Relaxed structures from a DFT study of Mo vacancy in MoSi2 (I4/mmm)

They can include metastable forms and reference structures, such as a clean host or a free molecule. Learned potentials proposed many of the starting structures, and made any amorphous part.

A periodic cell (Mo99Si200), relaxed in r2SCAN:
299
Lattice="0 0 15.6363 0 -16.0089 0 16.0089 0 0" pbc="T T T"
Mo 0 -16.004 0
Mo 6.405 -16.006 0
Mo 9.604 -16.006 0
Mo 3.198 -12.806 0
Mo 6.389 -12.806 0
Mo 9.62 -12.807 0
Mo 12.812 -12.807 0
Mo 0 -9.609 0
Mo 3.204 -9.603 0
Mo 6.405 -9.607 0
Mo 9.604 -9.607 0
Mo 12.806 -9.603 0
Mo 0 -6.418 0
Mo 3.2 -6.401 0
Mo 6.403 -6.403 0
Mo 9.606 -6.403 0
Mo 12.809 -6.402 0
Mo 0 -3.187 0
Mo 3.2 -3.203 0
Mo 6.403 -3.201 0
Mo 9.606 -3.201 0
Mo 12.809 -3.203 0
Mo 3.204 -0.001 0
Mo 12.805 -0.001 0
Si 1.56 -14.366 1.255
Si 4.797 -14.415 1.291
Si 8.005 -14.408 1.287
Si 11.212 -14.415 1.291
Si 14.449 -14.367 1.255
Si 1.56 -11.246 1.255
Si 4.797 -11.198 1.291
Si 8.005 -11.206 1.287
Si 11.211 -11.198 1.291
Si 14.448 -11.246 1.255
Si 1.609 -8.009 1.291
Si 4.8 -8.007 1.285
Si 8.005 -8.004 1.286
Si 11.21 -8.007 1.285
Si 14.4 -8.009 1.291
Si 1.601 -4.802 1.287
Si 4.802 -4.802 1.286
Si 8.005 -4.802 1.287
Si 11.207 -4.802 1.286
Si 14.408 -4.802 1.287
Si 1.609 -1.595 1.291
Si 4.8 -1.597 1.285
Si 8.005 -1.6 1.286
Si 11.209 -1.597 1.285
Si 14.4 -1.595 1.291
Si 3.187 -15.993 2.612
Si 12.822 -15.994 2.613
Si 0 -12.806 2.628
Si 3.203 -12.806 2.614
Si 6.401 -12.806 2.62
Si 9.608 -12.806 2.62
Si 12.806 -12.807 2.614
Si 0 -9.604 2.614
Si 3.187 -9.62 2.612
Si 6.403 -9.604 2.619
Si 9.606 -9.604 2.619
Si 12.822 -9.619 2.612
Si 0 -6.406 2.62
Si 3.203 -6.403 2.619
Si 6.403 -6.404 2.619
Si 9.606 -6.404 2.619
Si 12.807 -6.403 2.619
Si 0 -3.199 2.62
Si 3.202 -3.201 2.619
Si 6.403 -3.201 2.619
Si 9.606 -3.201 2.619
Si 12.807 -3.201 2.619
Si 0 0 2.614
Si 6.403 0 2.619
Si 9.606 0 2.619
Mo 1.597 -14.403 3.905
Mo 4.802 -14.408 3.911
Mo 8.005 -14.407 3.908
Mo 11.207 -14.408 3.911
Mo 14.412 -14.403 3.905
Mo 1.597 -11.21 3.905
Mo 4.802 -11.205 3.911
Mo 8.005 -11.206 3.908
Mo 11.208 -11.205 3.911
Mo 14.412 -11.21 3.905
Mo 1.601 -8.005 3.911
Mo 4.801 -8.006 3.907
Mo 8.005 -8.004 3.909
Mo 11.208 -8.006 3.907
Mo 14.408 -8.005 3.911
Mo 1.6 -4.802 3.908
Mo 4.803 -4.802 3.909
Mo 8.005 -4.802 3.909
Mo 11.207 -4.802 3.909
Mo 14.409 -4.802 3.908
Mo 1.601 -1.599 3.911
Mo 4.801 -1.598 3.907
Mo 8.005 -1.6 3.909
Mo 11.208 -1.598 3.907
Mo 14.408 -1.599 3.911
Si 0 -12.806 5.192
Si 3.206 -12.806 5.199
Si 6.404 -12.806 5.197
Si 9.605 -12.806 5.197
Si 12.803 -12.806 5.199
Si 0 -9.6 5.199
Si 3.201 -9.605 5.196
Si 6.403 -9.605 5.197
Si 9.606 -9.605 5.197
Si 12.808 -9.605 5.196
Si 0 -6.403 5.197
Si 3.202 -6.404 5.197
Si 6.403 -6.404 5.196
Si 9.607 -6.404 5.196
Si 12.808 -6.404 5.197
Si 0 -3.201 5.197
Si 3.202 -3.2 5.197
Si 6.403 -3.2 5.196
Si 9.607 -3.2 5.196
Si 12.808 -3.2 5.197
Si 0 -0.004 5.199
Si 3.201 0.001 5.196
Si 6.403 0.001 5.197
Si 9.606 0.001 5.197
Si 12.808 0.001 5.196
Si 1.602 -14.408 6.529
Si 4.803 -14.408 6.529
Si 8.005 -14.408 6.529
Si 11.207 -14.408 6.53
Si 14.407 -14.408 6.529
Si 1.602 -11.205 6.529
Si 4.803 -11.204 6.529
Si 8.005 -11.205 6.529
Si 11.207 -11.204 6.53
Si 14.407 -11.204 6.529
Si 1.602 -8.004 6.53
Si 4.803 -8.004 6.528
Si 8.005 -8.004 6.529
Si 11.206 -8.004 6.528
Si 14.407 -8.004 6.529
Si 1.602 -4.802 6.529
Si 4.803 -4.802 6.529
Si 8.005 -4.802 6.529
Si 11.206 -4.802 6.529
Si 14.408 -4.802 6.529
Si 1.602 -1.6 6.529
Si 4.803 -1.6 6.528
Si 8.005 -1.601 6.529
Si 11.206 -1.6 6.528
Si 14.407 -1.6 6.529
Mo 0 -16.007 7.818
Mo 0 -12.806 7.818
Mo 3.201 -12.806 7.818
Mo 6.403 -12.806 7.818
Mo 9.606 -12.806 7.818
Mo 12.809 -12.806 7.818
Mo 0 -9.606 7.818
Mo 3.203 -9.604 7.818
Mo 6.404 -9.604 7.818
Mo 9.606 -9.604 7.818
Mo 12.807 -9.604 7.818
Mo 0 -6.403 7.818
Mo 3.202 -6.403 7.818
Mo 6.404 -6.403 7.818
Mo 9.606 -6.403 7.818
Mo 12.807 -6.403 7.818
Mo 0 -3.201 7.818
Mo 3.202 -3.201 7.818
Mo 6.404 -3.201 7.818
Mo 9.606 -3.201 7.818
Mo 12.807 -3.201 7.818
Mo 3.203 0 7.818
Mo 6.404 0 7.818
Mo 9.606 0 7.818
Mo 12.807 0 7.818
Si 1.602 -14.408 9.107
Si 4.803 -14.408 9.107
Si 8.005 -14.408 9.107
Si 11.207 -14.408 9.107
Si 14.407 -14.408 9.107
Si 1.602 -11.204 9.107
Si 4.803 -11.204 9.107
Si 8.005 -11.205 9.107
Si 11.207 -11.204 9.107
Si 14.407 -11.204 9.107
Si 1.602 -8.004 9.107
Si 4.803 -8.004 9.108
Si 8.005 -8.004 9.107
Si 11.206 -8.004 9.108
Si 14.407 -8.004 9.107
Si 1.602 -4.802 9.107
Si 4.803 -4.802 9.107
Si 8.005 -4.802 9.108
Si 11.206 -4.802 9.107
Si 14.408 -4.802 9.107
Si 1.602 -1.6 9.107
Si 4.803 -1.6 9.108
Si 8.005 -1.601 9.107
Si 11.206 -1.6 9.108
Si 14.407 -1.6 9.107
Si 0 -12.806 10.444
Si 3.206 -12.806 10.437
Si 6.404 -12.806 10.439
Si 9.605 -12.806 10.439
Si 12.803 -12.806 10.438
Si 0 -9.6 10.437
Si 3.201 -9.605 10.44
Si 6.403 -9.605 10.44
Si 9.606 -9.605 10.44
Si 12.808 -9.605 10.44
Si 0 -6.403 10.439
Si 3.202 -6.404 10.44
Si 6.403 -6.404 10.44
Si 9.607 -6.404 10.44
Si 12.807 -6.404 10.44
Si 0 -3.201 10.439
Si 3.202 -3.2 10.44
Si 6.403 -3.2 10.44
Si 9.607 -3.2 10.44
Si 12.808 -3.2 10.44
Si 0 -0.004 10.438
Si 3.201 0.001 10.44
Si 6.403 0.001 10.44
Si 9.606 0.001 10.44
Si 12.808 0.001 10.441
Mo 1.597 -14.403 11.732
Mo 4.802 -14.408 11.725
Mo 8.005 -14.407 11.728
Mo 11.207 -14.408 11.725
Mo 14.412 -14.403 11.732
Mo 1.597 -11.21 11.731
Mo 4.802 -11.205 11.725
Mo 8.005 -11.206 11.728
Mo 11.207 -11.205 11.725
Mo 14.412 -11.21 11.731
Mo 1.601 -8.005 11.725
Mo 4.801 -8.006 11.729
Mo 8.005 -8.004 11.728
Mo 11.208 -8.006 11.729
Mo 14.408 -8.005 11.725
Mo 1.6 -4.802 11.728
Mo 4.803 -4.802 11.728
Mo 8.005 -4.802 11.727
Mo 11.207 -4.802 11.728
Mo 14.409 -4.802 11.728
Mo 1.601 -1.599 11.725
Mo 4.801 -1.598 11.729
Mo 8.005 -1.6 11.728
Mo 11.208 -1.598 11.729
Mo 14.408 -1.599 11.725
Si 3.187 -15.994 13.024
Si 12.822 -15.994 13.024
Si 0 -12.806 13.008
Si 3.203 -12.806 13.022
Si 6.401 -12.806 13.016
Si 9.608 -12.806 13.016
Si 12.806 -12.806 13.022
Si 0 -9.604 13.022
Si 3.187 -9.62 13.024
Si 6.403 -9.604 13.017
Si 9.606 -9.604 13.017
Si 12.822 -9.619 13.024
Si 0 -6.406 13.016
Si 3.202 -6.403 13.017
Si 6.403 -6.404 13.017
Si 9.606 -6.403 13.017
Si 12.807 -6.403 13.017
Si 0 -3.199 13.016
Si 3.203 -3.201 13.017
Si 6.403 -3.201 13.017
Si 9.606 -3.201 13.017
Si 12.807 -3.201 13.017
Si 0 -0.001 13.022
Si 6.403 0 13.017
Si 9.606 0 13.017
Si 4.797 -14.415 14.345
Si 8.005 -14.407 14.35
Si 11.211 -14.415 14.345
Si 4.797 -11.198 14.345
Si 8.005 -11.206 14.35
Si 11.212 -11.198 14.345
Si 1.609 -8.009 14.345
Si 8.005 -8.004 14.35
Si 14.4 -8.009 14.345
Si 1.601 -4.802 14.35
Si 4.802 -4.802 14.35
Si 8.005 -4.802 14.35
Si 11.207 -4.802 14.35
Si 14.408 -4.802 14.35
Si 1.609 -1.595 14.345
Si 8.005 -1.6 14.35
Si 14.4 -1.595 14.345
Si 1.561 -14.367 14.381
Si 14.448 -14.368 14.381
Si 1.56 -11.247 14.381
Si 14.449 -11.247 14.381
Si 4.8 -8.007 14.351
Si 11.209 -8.007 14.351
Si 4.8 -1.597 14.351
Si 11.209 -1.597 14.351

A periodic cell (Mo99Si200), relaxed in r2SCAN:
299
Lattice="0 0 15.6363 0 -16.0089 0 16.0089 0 0" pbc="T T T"
Mo 6.413 -16.006 0.006
Mo 9.609 -16.005 0.001
Mo 6.405 -12.802 0.001
Mo 9.618 -12.803 -0.001
Mo 12.873 -12.8 0
Mo 6.414 -9.6 -0.001
Mo 9.61 -9.603 0
Mo 12.794 -9.598 0.002
Mo -0.001 -6.421 0.001
Mo 3.203 -6.415 -0.001
Mo 6.404 -6.4 0
Mo 9.602 -6.399 0
Mo 12.805 -6.406 0.001
Mo 0.002 -3.207 0.005
Mo 3.202 -3.2 0.004
Mo 6.403 -3.203 0
Mo 9.603 -3.2 0.001
Mo 12.806 -3.205 0
Mo 15.978 -0.06 0.033
Mo 3.226 -0.042 0.034
Mo 12.797 -0.001 0.003
Si 15.714 -12.526 0.213
Si 1.942 -11.536 1.049
Si 1.621 -14.574 1.318
Si 14.364 -14.491 1.318
Si 4.801 -14.395 1.274
Si 8.003 -14.416 1.29
Si 11.204 -14.416 1.288
Si 4.753 -11.267 1.251
Si 8 -11.199 1.29
Si 11.195 -11.201 1.292
Si 1.605 -8.027 1.287
Si 4.816 -8.003 1.291
Si 8.002 -7.999 1.287
Si 11.188 -7.984 1.289
Si 14.404 -7.988 1.295
Si 1.605 -4.805 1.287
Si 4.804 -4.801 1.286
Si 8 -4.798 1.286
Si 11.203 -4.8 1.286
Si 14.409 -4.803 1.287
Si 1.604 -1.615 1.305
Si 4.806 -1.591 1.29
Si 7.995 -1.594 1.282
Si 11.203 -1.606 1.284
Si 14.407 -1.607 1.295
Si 14.298 -11.053 1.379
Si 6.399 -16.003 2.617
Si 3.255 -12.826 2.647
Si 6.413 -12.805 2.618
Si 9.603 -12.808 2.622
Si 12.8 -12.814 2.623
Si 0.04 -9.617 2.607
Si 3.202 -9.61 2.605
Si 6.387 -9.62 2.611
Si 9.597 -9.601 2.621
Si 12.766 -9.562 2.65
Si 0.006 -6.407 2.62
Si 3.204 -6.408 2.618
Si 6.404 -6.402 2.621
Si 9.599 -6.396 2.623
Si 12.805 -6.396 2.623
Si -0.001 -3.209 2.626
Si 3.208 -3.207 2.624
Si 6.404 -3.201 2.62
Si 9.602 -3.201 2.62
Si 12.804 -3.207 2.622
Si 3.224 -0.025 2.623
Si 9.603 -0.005 2.621
Si 12.792 -0.02 2.631
Si 16.004 -0.024 2.621
Si 15.98 -12.787 2.676
Mo 1.601 -14.409 3.875
Mo 4.814 -14.413 3.914
Mo 8.011 -14.407 3.912
Mo 11.209 -14.405 3.909
Mo 14.402 -14.413 3.912
Mo 1.609 -11.23 3.868
Mo 4.813 -11.207 3.915
Mo 8.01 -11.205 3.911
Mo 11.207 -11.205 3.909
Mo 14.397 -11.198 3.917
Mo 1.603 -8.011 3.906
Mo 4.805 -8.007 3.91
Mo 8.004 -8.004 3.909
Mo 11.201 -7.998 3.914
Mo 14.409 -8.008 3.908
Mo 1.602 -4.809 3.909
Mo 4.805 -4.806 3.91
Mo 8.005 -4.802 3.911
Mo 11.204 -4.803 3.912
Mo 14.407 -4.808 3.91
Mo 1.601 -1.611 3.922
Mo 4.813 -1.61 3.92
Mo 8.006 -1.601 3.91
Mo 11.203 -1.603 3.911
Mo 14.398 -1.611 3.92
Si 3.208 -12.809 5.188
Si 6.415 -12.808 5.202
Si 9.604 -12.807 5.201
Si 12.798 -12.807 5.205
Si 16.007 -12.811 5.202
Si 0.009 -9.609 5.188
Si 3.205 -9.606 5.189
Si 6.407 -9.605 5.197
Si 9.602 -9.603 5.2
Si 12.804 -9.6 5.21
Si 0.003 -6.404 5.197
Si 3.205 -6.404 5.197
Si 6.404 -6.404 5.198
Si 9.599 -6.399 5.202
Si 12.807 -6.401 5.2
Si 0.001 -3.206 5.202
Si 3.205 -3.205 5.201
Si 6.405 -3.203 5.201
Si 9.602 -3.202 5.2
Si 12.806 -3.205 5.202
Si -0.001 -0.007 5.197
Si 3.205 -0.007 5.196
Si 6.41 -0.005 5.202
Si 9.605 -0.002 5.2
Si 12.804 -0.005 5.204
Si 1.605 -14.417 6.524
Si 4.807 -14.414 6.527
Si 8.007 -14.411 6.533
Si 11.205 -14.411 6.533
Si 14.408 -14.415 6.529
Si 1.606 -11.205 6.509
Si 4.806 -11.205 6.524
Si 8.006 -11.204 6.532
Si 11.204 -11.204 6.534
Si 14.41 -11.203 6.53
Si 1.604 -8.005 6.524
Si 4.806 -8.003 6.527
Si 8.005 -8.002 6.531
Si 11.203 -7.999 6.534
Si 14.41 -8.001 6.528
Si 1.603 -4.803 6.531
Si 4.805 -4.801 6.531
Si 8.003 -4.8 6.533
Si 11.205 -4.801 6.533
Si 14.409 -4.802 6.532
Si 1.603 -1.605 6.531
Si 4.806 -1.603 6.532
Si 8.006 -1.601 6.533
Si 11.205 -1.603 6.533
Si 14.407 -1.605 6.533
Mo -0.001 -12.808 7.798
Mo 3.206 -12.808 7.795
Mo 6.405 -12.805 7.819
Mo 9.608 -12.806 7.82
Mo 12.81 -12.806 7.819
Mo -0.001 -9.603 7.808
Mo 3.206 -9.603 7.806
Mo 6.407 -9.604 7.819
Mo 9.607 -9.605 7.82
Mo 12.807 -9.604 7.82
Mo 0.001 -6.405 7.816
Mo 3.204 -6.404 7.816
Mo 6.405 -6.402 7.819
Mo 9.605 -6.402 7.821
Mo 12.807 -6.403 7.819
Mo 0.001 -3.204 7.82
Mo 3.204 -3.204 7.82
Mo 6.405 -3.201 7.821
Mo 9.605 -3.201 7.822
Mo 12.806 -3.202 7.821
Mo -0.002 -0.004 7.811
Mo 3.206 -0.003 7.81
Mo 6.408 0.001 7.82
Mo 9.607 0.001 7.821
Mo 12.806 0.001 7.819
Si 1.604 -14.419 9.096
Si 4.801 -14.411 9.106
Si 8.003 -14.409 9.11
Si 11.209 -14.409 9.11
Si 14.414 -14.413 9.105
Si 1.606 -11.202 9.085
Si 4.805 -11.205 9.101
Si 8.004 -11.206 9.109
Si 11.208 -11.207 9.109
Si 14.412 -11.206 9.102
Si 1.604 -7.997 9.1
Si 4.806 -8.002 9.103
Si 8.004 -8.002 9.109
Si 11.206 -8.001 9.109
Si 14.409 -8.001 9.104
Si 1.603 -4.799 9.109
Si 4.804 -4.799 9.109
Si 8.002 -4.797 9.111
Si 11.207 -4.799 9.112
Si 14.41 -4.8 9.11
Si 1.603 -1.599 9.109
Si 4.802 -1.597 9.11
Si 8.003 -1.599 9.112
Si 11.207 -1.602 9.111
Si 14.412 -1.6 9.11
Si 0.02 -12.803 10.407
Si 3.194 -12.805 10.41
Si 6.404 -12.81 10.44
Si 9.605 -12.809 10.441
Si 12.815 -12.813 10.44
Si 0.005 -9.592 10.422
Si 3.203 -9.592 10.421
Si 6.404 -9.603 10.441
Si 9.604 -9.606 10.44
Si 12.811 -9.604 10.435
Si 0.003 -6.398 10.438
Si 3.204 -6.397 10.438
Si 6.402 -6.399 10.44
Si 9.602 -6.398 10.44
Si 12.81 -6.399 10.44
Si 0.005 -3.194 10.444
Si 3.202 -3.192 10.444
Si 6.395 -3.189 10.446
Si 9.603 -3.196 10.444
Si 12.817 -3.192 10.445
Si 0.004 -0.009 10.444
Si 3.203 -0.001 10.444
Si 6.401 0.002 10.446
Si 9.604 0.002 10.443
Si 12.81 -0.004 10.441
Mo 1.604 -14.404 11.66
Mo 4.806 -14.397 11.724
Mo 8.007 -14.405 11.729
Mo 11.21 -14.406 11.731
Mo 14.409 -14.408 11.729
Mo 1.609 -11.162 11.654
Mo 4.788 -11.218 11.742
Mo 8.004 -11.205 11.726
Mo 11.214 -11.206 11.728
Mo 14.43 -11.219 11.749
Mo 1.601 -7.994 11.722
Mo 4.807 -8.004 11.721
Mo 8.005 -8.004 11.728
Mo 11.205 -8.002 11.726
Mo 14.408 -8.008 11.725
Mo 1.602 -4.801 11.729
Mo 4.802 -4.801 11.729
Mo 8.003 -4.798 11.728
Mo 11.207 -4.8 11.728
Mo 14.411 -4.804 11.73
Mo 1.602 -1.601 11.726
Mo 4.801 -1.593 11.729
Mo 8.002 -1.594 11.732
Mo 11.208 -1.597 11.731
Mo 14.409 -1.598 11.726
Si 0.039 -12.869 12.923
Si 3.18 -12.829 12.946
Si 6.367 -15.982 13.031
Si 9.603 -16.007 13.019
Si 6.396 -12.822 13.027
Si 9.604 -12.812 13.016
Si 12.814 -12.824 13.02
Si 0.029 -9.61 13.009
Si 3.202 -9.599 13.01
Si 6.397 -9.614 13.02
Si 9.601 -9.601 13.014
Si 12.786 -9.581 12.999
Si 0.003 -6.397 13.013
Si 3.203 -6.399 13.014
Si 6.404 -6.397 13.016
Si 9.6 -6.396 13.015
Si 12.808 -6.397 13.017
Si 0.008 -3.185 13.019
Si 3.2 -3.182 13.02
Si 6.398 -3.193 13.019
Si 9.602 -3.198 13.017
Si 12.81 -3.2 13.018
Si 12.824 -0.001 13.017
Si 0.118 -15.908 13.076
Si 3.115 -15.905 13.077
Si 7.993 -14.418 14.347
Si 11.213 -14.418 14.348
Si 8.003 -11.199 14.343
Si 11.197 -11.199 14.342
Si 1.64 -11.12 14.285
Si 14.318 -11.105 14.303
Si 1.602 -8.001 14.345
Si 4.815 -8.003 14.34
Si 7.998 -8.004 14.35
Si 11.192 -7.987 14.346
Si 14.416 -8.008 14.345
Si 1.605 -4.799 14.349
Si 4.801 -4.796 14.349
Si 7.999 -4.795 14.349
Si 11.204 -4.797 14.349
Si 14.412 -4.799 14.35
Si 1.607 -1.573 14.347
Si 4.8 -1.582 14.343
Si 11.202 -1.605 14.349
Si 14.417 -1.601 14.34
Si 14.475 -14.466 14.366
Si 4.666 -14.331 14.414
Si 4.815 -11.205 14.374
Si 7.998 -1.595 14.35
Mo 1.576 -13.562 14.768
Mo 3.222 -9.584 15.628
Mo 15.986 -9.63 15.63

A periodic cell (Mo99Si200), relaxed in r2SCAN:
299
Lattice="0 0 15.6363 0 -16.0089 0 16.0089 0 0" pbc="T T T"
Mo 9.605 -16.004 0
Mo 6.339 -12.798 0.001
Mo 9.605 -12.804 -0.001
Mo 12.871 -12.798 0.001
Mo 6.423 -9.604 0.003
Mo 9.605 -9.602 -0.001
Mo 12.788 -9.605 0.002
Mo 0.001 -6.42 0.001
Mo 3.201 -6.42 0.001
Mo 6.406 -6.406 0.001
Mo 9.605 -6.398 -0.001
Mo 12.805 -6.406 0.001
Mo 0 -3.206 0.003
Mo 3.202 -3.206 0.003
Mo 6.405 -3.205 -0.001
Mo 9.605 -3.202 0.001
Mo 12.806 -3.205 -0.001
Mo 3.231 -0.066 0.028
Mo 15.98 -0.066 0.028
Mo 6.414 -0.001 0.003
Mo 12.797 -0.001 0.003
Si 3.302 -12.42 0.229
Si 15.912 -12.419 0.23
Si 1.601 -14.56 1.288
Si 4.831 -14.476 1.307
Si 14.38 -14.475 1.307
Si 8.002 -14.414 1.288
Si 11.209 -14.414 1.288
Si 8.01 -11.2 1.293
Si 11.201 -11.2 1.293
Si 1.601 -8.069 1.281
Si 4.804 -7.995 1.304
Si 8.015 -7.987 1.289
Si 11.196 -7.987 1.289
Si 14.408 -7.995 1.304
Si 1.601 -4.814 1.286
Si 4.799 -4.808 1.287
Si 8.002 -4.8 1.287
Si 11.209 -4.8 1.287
Si 14.412 -4.808 1.287
Si 1.601 -1.621 1.305
Si 4.805 -1.607 1.294
Si 8.004 -1.605 1.284
Si 11.207 -1.605 1.284
Si 14.406 -1.607 1.294
Si 4.9 -11.068 1.368
Si 14.311 -11.068 1.367
Si 6.396 -12.81 2.62
Si 9.605 -12.808 2.623
Si 12.815 -12.81 2.62
Si 0.099 -9.684 2.59
Si 3.103 -9.684 2.59
Si 6.432 -9.568 2.648
Si 9.605 -9.601 2.622
Si 12.779 -9.569 2.648
Si 0.01 -6.42 2.619
Si 3.192 -6.419 2.619
Si 6.403 -6.398 2.623
Si 9.605 -6.394 2.624
Si 12.808 -6.398 2.622
Si 3.204 -3.211 2.624
Si 6.404 -3.206 2.621
Si 9.605 -3.202 2.621
Si 12.807 -3.206 2.621
Si 16.007 -3.211 2.624
Si 3.206 -0.017 2.616
Si 6.409 -0.011 2.627
Si 9.605 -0.003 2.619
Si 12.802 -0.011 2.627
Si 16.005 -0.017 2.616
Si 0.051 -12.711 2.671
Si 3.15 -12.711 2.671
Mo 1.601 -14.41 3.864
Mo 4.796 -14.402 3.899
Mo 8.003 -14.403 3.906
Mo 11.208 -14.404 3.906
Mo 14.415 -14.402 3.899
Mo 4.822 -11.203 3.917
Mo 8.009 -11.206 3.909
Mo 11.202 -11.206 3.909
Mo 14.389 -11.203 3.917
Mo 1.601 -8.002 3.914
Mo 4.804 -8.008 3.911
Mo 8.01 -7.999 3.913
Mo 11.201 -7.999 3.913
Mo 14.407 -8.008 3.911
Mo 1.601 -4.806 3.909
Mo 4.804 -4.807 3.91
Mo 8.005 -4.802 3.911
Mo 11.206 -4.802 3.911
Mo 14.407 -4.807 3.91
Mo 1.601 -1.613 3.918
Mo 4.812 -1.609 3.917
Mo 8.006 -1.6 3.909
Mo 11.205 -1.6 3.909
Mo 14.399 -1.609 3.917
Mo 1.601 -11.201 3.985
Si 6.4 -16.007 5.197
Si 12.811 -16.007 5.197
Si 3.205 -12.808 5.209
Si 6.408 -12.805 5.201
Si 9.605 -12.807 5.2
Si 12.803 -12.805 5.201
Si 16.006 -12.808 5.209
Si 3.207 -9.593 5.199
Si 6.405 -9.602 5.208
Si 9.605 -9.604 5.202
Si 12.806 -9.602 5.208
Si 16.004 -9.593 5.199
Si 0.002 -6.404 5.197
Si 3.2 -6.404 5.197
Si 6.398 -6.406 5.198
Si 9.605 -6.394 5.204
Si 12.813 -6.406 5.198
Si 0.001 -3.206 5.2
Si 3.201 -3.206 5.2
Si 6.402 -3.204 5.2
Si 9.605 -3.201 5.2
Si 12.809 -3.204 5.2
Si 0.003 -0.003 5.19
Si 3.199 -0.003 5.19
Si 9.605 0 5.197
Si 1.601 -14.413 6.523
Si 4.803 -14.413 6.525
Si 8.005 -14.41 6.53
Si 11.206 -14.41 6.53
Si 14.408 -14.413 6.525
Si 1.601 -11.197 6.527
Si 4.8 -11.202 6.532
Si 8.005 -11.205 6.532
Si 11.206 -11.205 6.532
Si 14.411 -11.202 6.532
Si 1.601 -8.004 6.529
Si 4.804 -7.999 6.53
Si 8.007 -7.999 6.533
Si 11.204 -7.999 6.533
Si 14.407 -7.999 6.53
Si 1.601 -4.803 6.53
Si 4.803 -4.802 6.53
Si 8.003 -4.8 6.532
Si 11.208 -4.8 6.532
Si 14.408 -4.802 6.53
Si 1.601 -1.604 6.527
Si 4.803 -1.603 6.529
Si 8.004 -1.6 6.53
Si 11.207 -1.6 6.53
Si 14.408 -1.603 6.529
Mo 6.406 -16.007 7.817
Mo 9.605 -16.007 7.819
Mo 12.805 -16.007 7.817
Mo 3.208 -12.81 7.806
Mo 6.405 -12.807 7.819
Mo 9.605 -12.807 7.819
Mo 12.806 -12.807 7.819
Mo 16.002 -12.81 7.806
Mo 3.209 -9.598 7.818
Mo 6.408 -9.603 7.821
Mo 9.605 -9.605 7.82
Mo 12.803 -9.603 7.821
Mo 16.002 -9.598 7.818
Mo 3.204 -6.401 7.818
Mo 6.406 -6.401 7.819
Mo 9.605 -6.4 7.821
Mo 12.805 -6.401 7.819
Mo 16.007 -6.401 7.818
Mo -0.001 -3.203 7.819
Mo 3.203 -3.203 7.819
Mo 6.405 -3.2 7.819
Mo 9.605 -3.199 7.82
Mo 12.806 -3.2 7.819
Mo 3.205 -0.004 7.807
Mo 16.006 -0.004 7.807
Si 1.601 -14.421 9.091
Si 4.799 -14.414 9.104
Si 8.002 -14.41 9.108
Si 11.208 -14.41 9.108
Si 14.412 -14.414 9.104
Si 1.601 -11.198 9.09
Si 4.803 -11.204 9.101
Si 8.004 -11.207 9.108
Si 11.207 -11.207 9.108
Si 14.408 -11.204 9.101
Si 1.601 -7.995 9.102
Si 4.805 -7.998 9.106
Si 8.006 -8 9.108
Si 11.205 -8 9.108
Si 14.406 -7.998 9.106
Si 1.601 -4.799 9.108
Si 4.802 -4.799 9.109
Si 8.002 -4.797 9.11
Si 11.209 -4.797 9.11
Si 14.409 -4.799 9.109
Si 1.601 -1.6 9.105
Si 4.8 -1.599 9.107
Si 8.004 -1.6 9.109
Si 11.207 -1.6 9.109
Si 14.411 -1.599 9.107
Si 0.012 -12.806 10.398
Si 3.19 -12.806 10.398
Si 6.401 -12.813 10.437
Si 9.605 -12.81 10.44
Si 12.81 -12.813 10.437
Si 0.001 -9.589 10.424
Si 3.2 -9.589 10.424
Si 6.404 -9.601 10.433
Si 9.605 -9.606 10.438
Si 12.807 -9.601 10.434
Si 0 -6.398 10.438
Si 3.202 -6.398 10.438
Si 6.401 -6.399 10.44
Si 9.605 -6.396 10.437
Si 12.81 -6.399 10.44
Si 0.003 -3.196 10.442
Si 3.2 -3.196 10.442
Si 6.394 -3.191 10.444
Si 9.605 -3.197 10.441
Si 12.818 -3.191 10.444
Si 0.001 -0.009 10.438
Si 3.201 -0.009 10.438
Si 6.4 -0.003 10.441
Si 9.605 0.001 10.441
Si 12.811 -0.003 10.441
Mo 1.601 -14.411 11.646
Mo 4.803 -14.407 11.731
Mo 8.003 -14.405 11.732
Mo 11.208 -14.405 11.732
Mo 14.408 -14.407 11.731
Mo 1.601 -11.163 11.663
Mo 4.792 -11.217 11.739
Mo 8.002 -11.207 11.728
Mo 11.209 -11.207 11.728
Mo 14.419 -11.217 11.739
Mo 1.601 -7.994 11.72
Mo 4.809 -8.004 11.722
Mo 8.008 -8.002 11.726
Mo 11.203 -8.002 11.726
Mo 14.402 -8.004 11.722
Mo 1.601 -4.802 11.728
Mo 4.802 -4.803 11.729
Mo 8.004 -4.799 11.727
Mo 11.207 -4.799 11.727
Mo 14.409 -4.803 11.729
Mo 1.601 -1.606 11.722
Mo 4.803 -1.597 11.725
Mo 8.004 -1.596 11.731
Mo 11.207 -1.596 11.731
Mo 14.408 -1.597 11.725
Si 0.037 -12.831 12.889
Si 3.166 -12.831 12.889
Si 6.395 -12.823 13.021
Si 9.605 -12.813 13.015
Si 12.816 -12.823 13.021
Si 0.025 -9.611 13.01
Si 3.177 -9.611 13.01
Si 6.421 -9.582 12.999
Si 9.605 -9.601 13.013
Si 12.79 -9.582 13
Si 0.003 -6.404 13.015
Si 3.2 -6.404 13.015
Si 6.4 -6.399 13.017
Si 9.605 -6.393 13.013
Si 12.811 -6.399 13.017
Si 0.005 -3.189 13.016
Si 3.197 -3.189 13.016
Si 6.399 -3.2 13.017
Si 9.605 -3.2 13.016
Si 12.812 -3.2 13.017
Si 6.385 0.001 13.018
Si 9.605 0.001 13.02
Si 12.827 0.002 13.018
Si 0.112 -15.912 13.072
Si 3.09 -15.912 13.072
Si 7.994 -14.417 14.35
Si 11.217 -14.417 14.35
Si 8.01 -11.199 14.342
Si 11.201 -11.199 14.342
Si 4.892 -11.12 14.3
Si 14.32 -11.121 14.301
Si 1.601 -8.014 14.347
Si 4.79 -8.018 14.346
Si 8.012 -7.989 14.347
Si 11.199 -7.989 14.347
Si 14.421 -8.018 14.346
Si 1.601 -4.804 14.349
Si 8.002 -4.797 14.348
Si 11.209 -4.797 14.348
Si 1.601 -1.586 14.344
Si 4.796 -1.601 14.338
Si 8.005 -1.605 14.349
Si 11.206 -1.605 14.349
Si 14.414 -1.601 14.338
Si 4.736 -14.452 14.379
Si 14.475 -14.452 14.379
Si 1.602 -11.141 14.396
Si 4.798 -4.804 14.35
Si 14.413 -4.804 14.35
Mo 1.601 -13.675 14.673
Mo 3.259 -9.609 15.603
Mo 15.953 -9.609 15.603
